Relaxed structures from a DFT study of these cases:
- MoO2Cl2 adsorbed on a full inhibitor layer of butanethiol (bound by BuSH + OH* → C4H9S* + H2O; 5.5 per nm²) on hydroxylated wurtzite ZnO(0001), with 5.6 bridging OH per nm²
- the reaction [C4H9S]* + MoO2Cl2 → Cl* + [C4H9S]MoO2Cl at a full inhibitor layer of butanethiol (bound by BuSH + OH* → C4H9S* + H2O; 5.5 per nm²) on hydroxylated wurtzite ZnO(0001), with 5.6 bridging OH per nm²
- the reaction MoO2Cl2 → MoO2Cl* + Cl* at a full inhibitor layer of butanethiol (bound by BuSH + OH* → C4H9S* + H2O; 5.5 per nm²) on hydroxylated wurtzite ZnO(0001), with 5.6 bridging OH per nm²
- MoO2Cl2 adsorbed on a full inhibitor layer of butanethiol (bound by BuSH + OH* → C4H9S* + H2O; 5.5 per nm²), less one molecule per cell, on hydroxylated wurtzite ZnO(0001), with 5.6 bridging OH per nm²
- the reaction [C4H9S]* + MoO2Cl2 → Cl* + [C4H9S]MoO2Cl at a full inhibitor layer of butanethiol (bound by BuSH + OH* → C4H9S* + H2O; 5.5 per nm²), less one molecule per cell, on hydroxylated wurtzite ZnO(0001), with 5.6 bridging OH per nm²

They can include metastable forms and reference structures, such as a clean host or a free molecule. Learned potentials proposed many of the starting structures, and made any amorphous part.

A slab (C28H72O65S7Zn64), relaxed in r2SCAN+rVV10 with the first 72 atoms held:
236
Lattice="12.9027 0 0 -6.4513 11.174 0 0 0 30" pbc="T T F"
H -0.041 1.796 6
H 6.411 1.796 6
H -1.653 4.59 6
H 4.798 4.59 6
H -3.266 7.383 6
H 3.185 7.383 6
H -4.879 10.177 6
H 1.572 10.177 6
O -0.044 1.796 6.964
O 3.194 1.811 6.997
O 6.407 1.796 6.964
O 9.645 1.811 6.997
O -1.657 4.589 6.964
O 1.581 4.605 6.997
O 4.794 4.589 6.964
O 8.033 4.605 6.997
O -3.27 7.383 6.964
O -0.032 7.398 6.997
O 3.182 7.383 6.964
O 6.42 7.398 6.997
O -4.883 10.176 6.964
O -1.644 10.192 6.997
O 1.569 10.176 6.964
O 4.807 10.192 6.997
Zn 4.696 0.817 7.592
Zn 11.148 0.817 7.592
Zn 1.662 0.919 7.625
Zn 8.113 0.919 7.625
Zn 3.084 3.61 7.592
Zn 9.535 3.61 7.592
Zn 0.049 3.712 7.625
Zn 6.5 3.712 7.625
Zn 1.471 6.404 7.592
Zn 7.922 6.404 7.592
Zn -1.564 6.506 7.625
Zn 4.887 6.506 7.625
Zn -0.142 9.197 7.592
Zn 6.309 9.197 7.592
Zn -3.177 9.299 7.625
Zn 3.275 9.299 7.625
O 1.54 0.836 9.559
O 7.991 0.836 9.559
O 4.808 0.884 9.586
O 11.26 0.884 9.586
O -0.073 3.629 9.559
O 6.379 3.629 9.559
O 3.196 3.677 9.586
O 9.647 3.677 9.586
O -1.686 6.423 9.559
O 4.766 6.423 9.559
O 1.583 6.471 9.586
O 8.034 6.471 9.586
O -3.298 9.216 9.559
O 3.153 9.216 9.559
O -0.03 9.264 9.586
O 6.421 9.264 9.586
Zn 3.163 1.796 10.166
Zn 9.615 1.796 10.166
Zn 1.551 4.59 10.166
Zn 8.002 4.59 10.166
Zn -0.062 7.383 10.166
Zn 6.389 7.383 10.166
Zn -1.675 10.177 10.166
Zn 4.776 10.177 10.166
Zn -0.034 1.787 10.272
Zn 6.417 1.787 10.272
Zn -1.647 4.58 10.272
Zn 4.804 4.58 10.272
Zn -3.26 7.374 10.272
Zn 3.191 7.374 10.272
Zn -4.873 10.168 10.272
Zn 1.578 10.168 10.272
O 9.651 1.834 12.137
O 1.525 4.522 12.138
O -0.03 7.4 12.129
O 4.771 10.116 12.141
O -1.675 10.177 12.146
O 6.386 1.734 12.206
O -0.051 1.801 12.221
O 3.151 1.797 12.156
O -1.667 4.586 12.223
O 4.82 4.627 12.202
O 8.004 4.595 12.158
O -3.291 7.337 12.209
O 3.177 7.385 12.221
O 6.39 7.386 12.164
O -4.841 10.217 12.208
O 1.571 10.176 12.222
Zn 11.228 0.814 12.747
Zn 1.55 6.393 12.738
Zn 4.727 0.845 12.849
Zn 8.068 0.888 12.789
Zn 6.414 3.62 12.771
Zn 3.189 3.669 12.767
Zn -1.623 6.469 12.801
Zn -3.25 9.213 12.82
Zn -0.08 9.248 12.816
Zn 6.434 9.261 12.785
Zn 1.559 0.895 12.894
Zn -0.075 3.654 12.909
Zn 9.6 3.676 12.857
Zn 7.972 6.444 12.869
Zn 4.795 6.48 12.885
Zn 3.171 9.242 12.894
O 11.242 0.679 14.678
O 8.186 0.95 14.73
O 6.413 3.47 14.694
O 3.317 3.741 14.707
O 1.576 6.248 14.67
O -1.511 6.522 14.732
O -3.214 9.095 14.743
O 6.591 9.339 14.728
O 4.655 0.88 14.831
O -0.084 9.26 14.787
O 1.503 0.948 14.882
O -0.17 3.651 14.897
O 9.567 3.72 14.852
O 4.746 6.514 14.868
O 7.914 6.457 14.866
O 3.09 9.249 14.88
Zn 6.424 1.638 15.351
Zn 9.77 1.832 15.436
Zn 1.591 4.46 15.438
Zn 4.918 4.61 15.411
Zn -3.231 7.291 15.444
Zn 0.096 7.394 15.398
Zn 4.849 10.062 15.443
Zn -4.691 10.233 15.411
Zn 1.49 10.285 15.393
Zn -0.19 1.755 15.522
Zn 3.134 1.926 15.499
Zn 7.897 4.564 15.504
Zn -1.728 4.71 15.505
Zn 3.06 7.344 15.476
Zn 6.364 7.513 15.499
Zn -1.633 10.198 15.614
O 6.612 0.08 16.68
S 11.158 1.549 17.334
S 1.941 3.024 17.312
S 6.362 4.36 17.301
S -2.925 5.839 17.307
S 1.539 7.249 17.295
S 5.193 8.621 17.312
S -3.191 10.071 17.351
H 6.766 0.251 17.614
H 4.254 0.979 18.037
H 2.244 9.464 17.964
H 6.708 10.38 18.009
H 3.408 4.786 18.1
H -1.345 7.496 18.095
H -0.9 3.581 18.294
H 7.165 6.39 18.305
C 1.614 8.692 18.417
H 7.35 8.78 18.376
C 6.45 9.396 18.409
C 3.019 3.866 18.54
C -1.766 6.584 18.524
H 0.598 9.086 18.508
C 3.664 0.217 18.553
C 11.252 2.853 18.613
H 10.283 3.356 18.646
C 6.459 5.619 18.626
H 3.869 3.209 18.741
H -0.946 5.878 18.673
H 5.473 6.083 18.717
H 2.735 0.686 18.886
H 6.055 1.922 19.137
H -1.229 10.143 19.323
H 1.424 4.846 19.579
H 3.194 7.922 19.629
H 7.042 0.577 19.737
H -3.227 7.657 19.666
C -2.016 10.795 19.721
C 2.256 4.172 19.815
H 7.896 4.554 19.805
C -2.462 6.889 19.837
C 2.174 8.296 19.771
C 5.953 9.526 19.835
H -0.294 1.804 19.898
C 6.905 5.006 19.939
H 5.088 10.198 19.863
C 6.3 1.33 20.023
C -1.279 2.281 19.969
H 10.912 1.493 20.245
H 1.814 3.248 20.209
H 6.225 4.191 20.207
H -2.984 5.993 20.192
H 1.584 7.466 20.178
H 5.609 8.548 20.191
H -2.69 10.147 20.288
H 2.755 10.289 20.328
H -5.524 11.033 20.406
H 3.58 5.733 20.467
H -0.928 8.232 20.531
C 5.075 0.662 20.64
H 6.79 2.003 20.729
H -0.571 4.158 20.742
H -4.973 9.39 20.664
H 7.591 6.863 20.789
C 2.184 9.457 20.758
C 7.054 10.045 20.755
H 4.331 1.421 20.914
C 3.15 4.81 20.873
C -1.476 7.359 20.902
H 1.16 9.824 20.897
C -1.255 3.359 21.048
H 10.653 3.816 21.121
H 3.996 4.144 21.082
C 6.946 6.024 21.072
H -0.726 6.575 21.064
H 5.942 6.442 21.215
H 5.365 0.17 21.574
H 1.551 5.77 21.979
H 3.786 8.673 21.987
H -2.908 8.482 22.085
C 2.772 9.062 22.106
C 2.402 5.109 22.165
C -2.158 7.697 22.221
C 6.617 10.122 22.21
H 8.437 4.989 22.258
H 5.741 10.766 22.321
H 0.151 2.349 22.351
C -0.836 2.815 22.407
C 7.434 5.41 22.377
H 2.013 4.192 22.612
H -2.67 6.823 22.629
H 2.172 8.281 22.578
H 6.35 9.132 22.588
H 6.774 4.6 22.698
H 11.365 2.054 22.758
H 2.819 9.911 22.791
H -5.494 10.522 22.848
H 3.046 5.596 22.9
H -1.441 8.045 22.968
H -0.792 3.604 23.161
H 7.476 6.148 23.181

A slab (C28Cl2H72MoO67S7Zn64), relaxed in r2SCAN+rVV10 with the first 72 atoms held:
241
Lattice="12.9027 0 0 -6.4513 11.174 0 0 0 32.5" pbc="T T F"
H -0.041 1.796 6
H 6.411 1.796 6
H -1.653 4.59 6
H 4.798 4.59 6
H -3.266 7.383 6
H 3.185 7.383 6
H -4.879 10.177 6
H 1.572 10.177 6
O -0.044 1.796 6.964
O 3.194 1.811 6.997
O 6.407 1.796 6.964
O 9.645 1.811 6.997
O -1.657 4.589 6.964
O 1.581 4.605 6.997
O 4.794 4.589 6.964
O 8.033 4.605 6.997
O -3.27 7.383 6.964
O -0.032 7.398 6.997
O 3.182 7.383 6.964
O 6.42 7.398 6.997
O -4.883 10.176 6.964
O -1.644 10.192 6.997
O 1.569 10.176 6.964
O 4.807 10.192 6.997
Zn 4.696 0.817 7.592
Zn 11.148 0.817 7.592
Zn 1.662 0.919 7.625
Zn 8.113 0.919 7.625
Zn 3.084 3.61 7.592
Zn 9.535 3.61 7.592
Zn 0.049 3.712 7.625
Zn 6.5 3.712 7.625
Zn 1.471 6.404 7.592
Zn 7.922 6.404 7.592
Zn -1.564 6.506 7.625
Zn 4.887 6.506 7.625
Zn -0.142 9.197 7.592
Zn 6.309 9.197 7.592
Zn -3.177 9.299 7.625
Zn 3.275 9.299 7.625
O 1.54 0.836 9.559
O 7.991 0.836 9.559
O 4.808 0.884 9.586
O 11.26 0.884 9.586
O -0.073 3.629 9.559
O 6.379 3.629 9.559
O 3.196 3.677 9.586
O 9.647 3.677 9.586
O -1.686 6.423 9.559
O 4.766 6.423 9.559
O 1.583 6.471 9.586
O 8.034 6.471 9.586
O -3.298 9.216 9.559
O 3.153 9.216 9.559
O -0.03 9.264 9.586
O 6.421 9.264 9.586
Zn 3.163 1.796 10.166
Zn 9.615 1.796 10.166
Zn 1.551 4.59 10.166
Zn 8.002 4.59 10.166
Zn -0.062 7.383 10.166
Zn 6.389 7.383 10.166
Zn -1.675 10.177 10.166
Zn 4.776 10.177 10.166
Zn -0.034 1.787 10.272
Zn 6.417 1.787 10.272
Zn -1.647 4.58 10.272
Zn 4.804 4.58 10.272
Zn -3.26 7.374 10.272
Zn 3.191 7.374 10.272
Zn -4.873 10.168 10.272
Zn 1.578 10.168 10.272
O 1.527 4.535 12.135
O -0.031 7.431 12.147
O 4.776 10.125 12.132
O 6.392 1.731 12.218
O -0.057 1.808 12.221
O 3.155 1.796 12.153
O 9.618 1.822 12.154
O -1.667 4.587 12.224
O 4.81 4.624 12.197
O 8.018 4.597 12.151
O -3.289 7.335 12.204
O 3.175 7.367 12.207
O 6.386 7.372 12.158
O -4.847 10.209 12.203
O -1.66 10.17 12.162
O 1.563 10.184 12.247
Zn 11.217 0.825 12.734
Zn 6.417 3.634 12.736
Zn 1.542 6.402 12.748
Zn 4.728 0.845 12.838
Zn 3.18 3.67 12.769
Zn -1.62 6.472 12.798
Zn -3.253 9.209 12.795
Zn 3.18 9.222 12.849
Zn 6.429 9.247 12.755
Zn 1.559 0.891 12.872
Zn 8.055 0.884 12.867
Zn -0.065 3.667 12.908
Zn 9.604 3.671 12.861
Zn 7.975 6.441 12.86
Zn 4.788 6.472 12.882
Zn -0.075 9.261 12.889
O 11.209 0.695 14.666
O 6.416 3.524 14.652
O 3.306 3.728 14.705
O 1.565 6.276 14.677
O -1.521 6.534 14.728
O -3.239 9.091 14.717
O 6.552 9.291 14.7
O 1.507 0.916 14.844
O 4.655 0.862 14.835
O 7.922 6.462 14.849
O 3.15 9.18 14.814
O 8.106 0.93 14.856
O -0.136 3.679 14.889
O 9.578 3.703 14.855
O 4.74 6.503 14.859
O -0.086 9.324 14.923
Zn 6.369 1.721 15.323
Zn 4.896 4.609 15.406
Zn 0.067 7.392 15.436
Zn 4.861 10.075 15.385
Zn -4.782 10.197 15.426
Zn 1.588 10.218 15.403
Zn -0.15 1.766 15.472
Zn 9.769 1.832 15.486
Zn 3.117 1.906 15.511
Zn 1.612 4.482 15.485
Zn 7.924 4.573 15.508
Zn -1.706 4.705 15.51
Zn -3.243 7.287 15.454
Zn 3.062 7.322 15.511
Zn 6.35 7.476 15.476
Zn -1.785 10.179 15.574
S 6.366 4.352 17.236
S 11.339 1.625 17.302
S 1.997 2.968 17.323
S -2.942 5.796 17.279
S 1.48 7 17.304
S 5.042 8.62 17.277
S -3.452 9.918 17.332
O 2.285 10.531 17.314
H 3.121 10.023 17.414
Cl 6.145 0.611 17.485
H -0.608 3.646 18.178
H 3.285 4.749 18.318
H -1.59 7.534 18.281
H 4.144 3.204 18.402
H 3.478 0.772 18.546
C -1.367 2.95 18.547
C 3.173 3.684 18.545
H 7.012 6.302 18.502
H 10.579 3.467 18.609
C -1.918 6.545 18.61
H 7.003 8.969 18.639
O 8.631 2.071 18.7
C 6.46 5.386 18.733
H -1.035 5.916 18.739
H 2.381 8.63 18.795
C 5.948 9.231 18.756
H 5.859 10.321 18.757
C -3.522 11.035 18.786
H 1.88 0.125 18.938
Mo 8.338 0.433 18.922
C 1.518 7.968 18.855
H 0.608 8.575 18.899
H 5.434 5.661 18.988
H 8.162 4.401 19.573
H -3.591 7.285 19.72
H -1.89 10.041 19.704
H 0.045 1.965 19.828
O 3.222 11.005 19.769
C -0.964 2.39 19.899
H 6.649 3.625 19.941
C 7.125 4.607 19.855
C -2.718 6.645 19.896
C 2.688 3.488 19.971
H 2.604 6.549 20.028
H 5.41 7.548 19.988
C 5.353 8.64 20.022
C -2.906 10.333 19.984
H 2.477 2.428 20.143
H 1.744 4.021 20.121
H 0.863 6.352 20.126
C 1.66 7.102 20.093
H 4.295 8.906 20.074
H 11.266 1.573 20.176
H -3.107 5.657 20.157
H -3.458 9.407 20.176
Cl 6.828 0.255 20.642
H -0.375 4.314 20.671
H 4.677 3.459 20.776
H 3.925 5.038 20.794
H -1.43 8.137 20.757
H 4.021 0.981 21.027
C -1.004 3.468 20.976
H -2.025 3.861 21.043
C 3.73 3.974 20.972
H 7.58 6.288 21.13
C -1.89 7.19 21.055
C 7.073 5.319 21.2
H 7.121 8.864 21.209
H 1.495 0.586 21.296
H -1.066 6.5 21.26
H 2.409 8.725 21.289
C 6.065 9.152 21.263
H 6.043 10.247 21.26
C -2.855 11.173 21.26
C 1.641 7.947 21.363
H 0.687 8.478 21.428
H 6.03 5.539 21.454
C 2.25 0.148 21.954
H -2.15 10.703 21.953
H 8.741 4.244 22.078
H -3.538 8.081 22.153
H 0.474 2.598 22.299
C -0.556 2.958 22.338
C 7.697 4.478 22.306
C -2.707 7.39 22.323
H -4.576 10.351 22.28
H 7.17 3.526 22.41
C 3.328 3.762 22.423
H 2.359 4.218 22.636
H 2.835 6.626 22.6
C 1.862 7.122 22.621
H 5.461 7.54 22.582
C 5.451 8.632 22.555
H 4.412 8.958 22.649
H -1.186 2.127 22.666
H 3.251 2.698 22.652
H 1.097 6.346 22.721
H -3.132 6.445 22.67
H 2.322 0.782 22.839
H -0.609 3.74 23.099
H 4.061 4.196 23.107
H -2.096 7.799 23.13
H 7.669 4.988 23.271
H 5.994 8.993 23.43
H 1.824 7.744 23.517

A slab (C28Cl2H72MoO67S7Zn64), relaxed in r2SCAN+rVV10 with the first 72 atoms held:
241
Lattice="12.9027 0 0 -6.4513 11.174 0 0 0 32.5" pbc="T T F"
H -0.041 1.796 6
H 6.411 1.796 6
H -1.653 4.59 6
H 4.798 4.59 6
H -3.266 7.383 6
H 3.185 7.383 6
H -4.879 10.177 6
H 1.572 10.177 6
O -0.044 1.796 6.964
O 3.194 1.811 6.997
O 6.407 1.796 6.964
O 9.645 1.811 6.997
O -1.657 4.589 6.964
O 1.581 4.605 6.997
O 4.794 4.589 6.964
O 8.033 4.605 6.997
O -3.27 7.383 6.964
O -0.032 7.398 6.997
O 3.182 7.383 6.964
O 6.42 7.398 6.997
O -4.883 10.176 6.964
O -1.644 10.192 6.997
O 1.569 10.176 6.964
O 4.807 10.192 6.997
Zn 4.696 0.817 7.592
Zn 11.148 0.817 7.592
Zn 1.662 0.919 7.625
Zn 8.113 0.919 7.625
Zn 3.084 3.61 7.592
Zn 9.535 3.61 7.592
Zn 0.049 3.712 7.625
Zn 6.5 3.712 7.625
Zn 1.471 6.404 7.592
Zn 7.922 6.404 7.592
Zn -1.564 6.506 7.625
Zn 4.887 6.506 7.625
Zn -0.142 9.197 7.592
Zn 6.309 9.197 7.592
Zn -3.177 9.299 7.625
Zn 3.275 9.299 7.625
O 1.54 0.836 9.559
O 7.991 0.836 9.559
O 4.808 0.884 9.586
O 11.26 0.884 9.586
O -0.073 3.629 9.559
O 6.379 3.629 9.559
O 3.196 3.677 9.586
O 9.647 3.677 9.586
O -1.686 6.423 9.559
O 4.766 6.423 9.559
O 1.583 6.471 9.586
O 8.034 6.471 9.586
O -3.298 9.216 9.559
O 3.153 9.216 9.559
O -0.03 9.264 9.586
O 6.421 9.264 9.586
Zn 3.163 1.796 10.166
Zn 9.615 1.796 10.166
Zn 1.551 4.59 10.166
Zn 8.002 4.59 10.166
Zn -0.062 7.383 10.166
Zn 6.389 7.383 10.166
Zn -1.675 10.177 10.166
Zn 4.776 10.177 10.166
Zn -0.034 1.787 10.272
Zn 6.417 1.787 10.272
Zn -1.647 4.58 10.272
Zn 4.804 4.58 10.272
Zn -3.26 7.374 10.272
Zn 3.191 7.374 10.272
Zn -4.873 10.168 10.272
Zn 1.578 10.168 10.272
O 1.527 4.534 12.135
O -0.031 7.431 12.147
O 4.776 10.124 12.132
O 6.392 1.73 12.217
O -0.057 1.807 12.221
O 3.155 1.795 12.153
O 9.618 1.821 12.154
O -1.666 4.587 12.223
O 4.81 4.623 12.196
O 8.018 4.596 12.15
O -3.289 7.334 12.204
O 3.175 7.366 12.207
O 6.386 7.372 12.158
O -4.847 10.209 12.203
O -1.66 10.17 12.162
O 1.563 10.183 12.247
Zn 11.217 0.824 12.736
Zn 6.417 3.633 12.736
Zn 1.543 6.401 12.748
Zn 4.728 0.845 12.838
Zn 3.18 3.67 12.769
Zn -1.619 6.471 12.798
Zn -3.253 9.208 12.794
Zn 3.18 9.222 12.85
Zn 6.429 9.246 12.756
Zn 1.559 0.89 12.872
Zn 8.055 0.884 12.867
Zn -0.065 3.666 12.908
Zn 9.604 3.67 12.861
Zn 7.975 6.44 12.859
Zn 4.789 6.471 12.882
Zn -0.074 9.261 12.889
O 11.208 0.694 14.668
O 6.416 3.523 14.652
O 3.306 3.727 14.704
O 1.566 6.275 14.677
O -1.52 6.533 14.727
O -3.239 9.089 14.716
O 6.552 9.29 14.701
O 1.507 0.914 14.845
O 4.655 0.86 14.835
O 7.922 6.46 14.849
O 3.15 9.18 14.815
O 8.105 0.93 14.856
O -0.136 3.677 14.888
O 9.578 3.702 14.855
O 4.74 6.502 14.859
O -0.086 9.323 14.924
Zn 6.368 1.721 15.325
Zn 4.896 4.608 15.407
Zn 0.067 7.39 15.437
Zn 4.861 10.074 15.388
Zn -4.782 10.196 15.427
Zn 1.588 10.218 15.405
Zn -0.15 1.764 15.473
Zn 9.768 1.831 15.487
Zn 3.117 1.905 15.51
Zn 1.612 4.481 15.485
Zn 7.923 4.572 15.508
Zn -1.705 4.703 15.511
Zn -3.242 7.284 15.453
Zn 3.062 7.322 15.511
Zn 6.351 7.475 15.477
Zn -1.786 10.176 15.572
S 6.364 4.35 17.235
S 11.338 1.625 17.303
S 1.996 2.966 17.321
S -2.941 5.792 17.278
S 1.478 6.999 17.305
S 5.042 8.619 17.278
S -3.45 9.914 17.331
O 2.28 10.535 17.315
H 3.116 10.03 17.418
Cl 6.146 0.618 17.489
H -0.604 3.643 18.184
H 3.295 4.741 18.312
H -1.59 7.526 18.288
H 4.138 3.189 18.411
H 3.471 0.772 18.544
C 3.171 3.679 18.544
H 7.013 6.296 18.507
C -1.365 2.948 18.551
H 10.582 3.467 18.614
C -1.923 6.539 18.615
O 8.638 2.074 18.707
C 6.454 5.383 18.733
H -1.043 5.906 18.749
H 6.997 8.97 18.651
H 2.369 8.637 18.795
C 5.941 9.229 18.763
H 5.848 10.319 18.767
C -3.524 11.032 18.784
H 1.877 0.116 18.937
Mo 8.332 0.438 18.926
C 1.508 7.973 18.853
H 0.596 8.578 18.89
H 5.428 5.664 18.98
H 8.141 4.382 19.585
H -3.601 7.284 19.714
H -1.884 10.051 19.706
H 0.043 1.956 19.831
O 3.209 10.996 19.773
C -0.965 2.382 19.902
H 6.617 3.623 19.945
C 7.105 4.599 19.86
C -2.731 6.641 19.896
C 2.672 3.496 19.967
H 2.591 6.561 20.037
H 5.402 7.541 19.987
C 5.341 8.632 20.024
C -2.904 10.335 19.983
H 2.447 2.44 20.143
H 1.732 4.041 20.104
H 0.849 6.359 20.124
C 1.645 7.111 20.094
H 4.281 8.893 20.071
H 11.264 1.563 20.172
H -3.127 5.654 20.154
H -3.448 9.405 20.175
Cl 6.821 0.282 20.649
H -0.367 4.294 20.695
H 4.653 3.453 20.792
H 3.914 5.04 20.795
H -1.445 8.128 20.768
H 4.003 0.989 21.026
C -1.009 3.453 20.986
H -2.027 3.854 21.042
C 3.709 3.978 20.976
H 7.572 6.277 21.136
C -1.909 7.181 21.06
C 7.051 5.315 21.203
H 7.099 8.851 21.228
C 3.587 0.003 21.259
H 1.48 0.568 21.288
H -1.088 6.488 21.269
H 2.387 8.734 21.296
C 6.043 9.142 21.272
H 6.025 10.237 21.269
H 6.01 5.549 21.449
C 1.614 7.961 21.361
H 0.663 8.498 21.41
C 2.238 0.139 21.948
H -2.156 10.714 21.954
H 8.699 4.223 22.099
H -3.557 8.078 22.151
H 0.44 2.554 22.322
C -0.586 2.927 22.349
C 7.655 4.467 22.315
C -2.734 7.38 22.324
H -4.579 10.339 22.275
H 7.117 3.521 22.414
C 3.289 3.775 22.423
H 2.323 4.241 22.625
H 2.779 6.638 22.622
C 1.808 7.139 22.625
H 5.417 7.531 22.583
C 5.416 8.623 22.558
H 4.379 8.957 22.644
H 11.673 2.102 22.664
H 3.201 2.713 22.655
H -3.169 6.437 22.662
H 1.038 6.367 22.714
H 2.301 0.775 22.832
H -0.638 3.704 23.115
H 4.019 4.206 23.113
H -2.125 7.78 23.138
H 7.622 4.978 23.279
H 5.954 8.978 23.439
H 1.759 7.764 23.519

A slab (C28H72O65S7Zn64), relaxed in r2SCAN+rVV10 with the first 72 atoms held:
236
Lattice="12.9027 0 0 -6.4513 11.174 0 0 0 30" pbc="T T F"
H -0.041 1.796 6
H 6.411 1.796 6
H -1.653 4.59 6
H 4.798 4.59 6
H -3.266 7.383 6
H 3.185 7.383 6
H -4.879 10.177 6
H 1.572 10.177 6
O -0.044 1.796 6.964
O 3.194 1.811 6.997
O 6.407 1.796 6.964
O 9.645 1.811 6.997
O -1.657 4.589 6.964
O 1.581 4.605 6.997
O 4.794 4.589 6.964
O 8.033 4.605 6.997
O -3.27 7.383 6.964
O -0.032 7.398 6.997
O 3.182 7.383 6.964
O 6.42 7.398 6.997
O -4.883 10.176 6.964
O -1.644 10.192 6.997
O 1.569 10.176 6.964
O 4.807 10.192 6.997
Zn 4.696 0.817 7.592
Zn 11.148 0.817 7.592
Zn 1.662 0.919 7.625
Zn 8.113 0.919 7.625
Zn 3.084 3.61 7.592
Zn 9.535 3.61 7.592
Zn 0.049 3.712 7.625
Zn 6.5 3.712 7.625
Zn 1.471 6.404 7.592
Zn 7.922 6.404 7.592
Zn -1.564 6.506 7.625
Zn 4.887 6.506 7.625
Zn -0.142 9.197 7.592
Zn 6.309 9.197 7.592
Zn -3.177 9.299 7.625
Zn 3.275 9.299 7.625
O 1.54 0.836 9.559
O 7.991 0.836 9.559
O 4.808 0.884 9.586
O 11.26 0.884 9.586
O -0.073 3.629 9.559
O 6.379 3.629 9.559
O 3.196 3.677 9.586
O 9.647 3.677 9.586
O -1.686 6.423 9.559
O 4.766 6.423 9.559
O 1.583 6.471 9.586
O 8.034 6.471 9.586
O -3.298 9.216 9.559
O 3.153 9.216 9.559
O -0.03 9.264 9.586
O 6.421 9.264 9.586
Zn 3.163 1.796 10.166
Zn 9.615 1.796 10.166
Zn 1.551 4.59 10.166
Zn 8.002 4.59 10.166
Zn -0.062 7.383 10.166
Zn 6.389 7.383 10.166
Zn -1.675 10.177 10.166
Zn 4.776 10.177 10.166
Zn -0.034 1.787 10.272
Zn 6.417 1.787 10.272
Zn -1.647 4.58 10.272
Zn 4.804 4.58 10.272
Zn -3.26 7.374 10.272
Zn 3.191 7.374 10.272
Zn -4.873 10.168 10.272
Zn 1.578 10.168 10.272
O 9.65 1.838 12.142
O 1.524 4.534 12.143
O -0.03 7.405 12.134
O 4.761 10.113 12.138
O -1.68 10.179 12.145
O 6.382 1.734 12.206
O -0.054 1.794 12.221
O 3.14 1.802 12.152
O -1.665 4.591 12.225
O 4.816 4.631 12.202
O 8.016 4.589 12.155
O -3.283 7.339 12.213
O 3.173 7.385 12.226
O 6.388 7.376 12.161
O -4.839 10.208 12.21
O 1.569 10.179 12.23
Zn 11.223 0.81 12.743
Zn 4.716 0.848 12.836
Zn 8.065 0.893 12.788
Zn 6.416 3.626 12.75
Zn 3.186 3.671 12.765
Zn 1.546 6.401 12.758
Zn -1.617 6.471 12.813
Zn -3.245 9.212 12.836
Zn -0.089 9.253 12.817
Zn 6.427 9.255 12.76
Zn 1.559 0.886 12.892
Zn -0.073 3.649 12.893
Zn 9.609 3.678 12.868
Zn 7.978 6.44 12.85
Zn 4.79 6.482 12.891
Zn 3.167 9.238 12.902
O 11.229 0.668 14.674
O 8.171 0.965 14.738
O 6.419 3.489 14.669
O 3.31 3.751 14.706
O 1.561 6.272 14.7
O -1.493 6.518 14.749
O 6.562 9.316 14.7
O 4.62 0.901 14.811
O 7.933 6.437 14.844
O -3.201 9.092 14.761
O -0.109 9.284 14.792
O 1.495 0.928 14.878
O -0.161 3.632 14.88
O 9.598 3.723 14.871
O 4.744 6.516 14.877
O 3.083 9.248 14.895
Zn 6.392 1.665 15.328
Zn 9.77 1.83 15.432
Zn 1.582 4.471 15.422
Zn 4.923 4.61 15.395
Zn -3.222 7.271 15.443
Zn 0.094 7.435 15.42
Zn 4.85 10.044 15.448
Zn -4.741 10.195 15.413
Zn 1.465 10.301 15.357
Zn -0.19 1.738 15.5
Zn 3.102 1.935 15.497
Zn 7.917 4.553 15.513
Zn -1.681 4.705 15.522
Zn 3.055 7.342 15.513
Zn 6.407 7.482 15.484
Zn -1.673 10.248 15.637
O 6.515 0.114 16.645
S 11.174 1.463 17.316
S 1.909 3.068 17.308
S 6.373 4.263 17.285
S -2.935 5.787 17.308
S 5.237 8.504 17.278
S -3.352 10.034 17.339
S 1.525 7.367 17.364
H 2.22 9.687 17.518
H 6.622 0.304 17.582
H 3.447 4.833 17.925
C 1.926 8.919 18.244
H -1.201 7.176 18.298
H 7.288 6.18 18.385
H 6.504 10.214 18.434
H 3.855 0.816 18.525
H -0.941 3.417 18.474
C 2.997 3.995 18.464
H 2.112 0.633 18.621
C -2.17 6.803 18.639
H -0.073 9.639 18.596
C 3.055 0.088 18.693
C 11.284 2.603 18.742
C 6.527 5.446 18.667
C 6.217 9.187 18.675
H 3.808 3.33 18.772
H 5.574 5.968 18.776
H -2.831 7.665 18.752
H 7.128 8.591 18.76
H 2.834 8.694 18.805
H 10.291 3.03 18.902
H 8.234 0.236 19.059
C 0.851 9.464 19.161
H 1.317 5.03 19.3
C 2.213 4.509 19.657
H -0.121 1.464 19.767
H 7.857 4.194 19.791
C 1.335 10.758 19.822
H 5.899 0.651 19.868
H -1.205 5.336 19.882
C -2.033 6.047 19.949
H 3.389 6.284 19.852
H 0.609 8.723 19.93
H 4.536 9.796 19.856
C 11.784 1.87 19.977
C 6.923 4.747 19.955
C 5.401 9.13 19.955
H -2.937 5.454 20.129
H 5 8.117 20.079
H -2.299 10.076 20.118
C -3.258 10.603 20.053
H 11.133 1.011 20.179
H 6.163 4 20.216
H -4.035 9.838 20.158
H 1.875 3.663 20.267
C 3.042 5.472 20.5
H 2.152 10.517 20.512
C 6.687 0.335 20.558
H 7.872 6.464 20.832
H 3.94 4.961 20.869
H -0.955 7.644 20.913
H 7.071 1.233 21.048
H -0.371 3.6 21.01
H 2.133 0.993 21.066
H 3.872 1.185 21.096
C 7.102 5.732 21.105
C -1.811 6.995 21.125
H 6.579 10.529 21.096
C 3.073 0.441 21.185
C -1.06 2.773 21.205
H 6.175 6.302 21.241
H -2.676 7.663 21.212
C 6.197 9.508 21.198
H 1.375 6.589 21.302
H 7.074 8.855 21.275
H -0.232 10.881 21.321
H 10.859 3.23 21.364
C 2.255 6.051 21.666
H 8.391 4.451 22.284
H 1.904 5.262 22.337
H 2.855 6.749 22.252
H 0.37 1.606 22.351
C 7.479 5.042 22.407
H -0.699 5.634 22.395
C -1.588 6.265 22.443
H 4.467 10.016 22.403
C -0.628 2.037 22.466
C 5.36 9.387 22.464
H 5.026 8.356 22.61
C -3.334 10.964 22.561
H 11.589 1.218 22.698
H 6.688 4.36 22.729
H -2.438 5.622 22.682
H -4.16 10.259 22.684
H -2.404 10.406 22.698
H 7.651 5.759 23.212
H -0.604 2.706 23.329
H -1.456 6.965 23.27
H 3.05 0.529 23.361
H 5.92 9.688 23.351
